Q: What does TASK give for the arsenic dangling bond with two Ga back-bond neighbors near the interface between Al$_{2}$O$_{3}$ and As-terminated GaAs(001) (in the GaAs, 0.7 Å away from interface 1 with Al$_{2}$O$_{3}$, top (001) face, arsenic termination) (remark: one site in one model; the same calculation in HSE06 failed its lab check on Si and SiC)?
A: The transition level above valence band of GaAs (+1/-1) is 0.65 eV.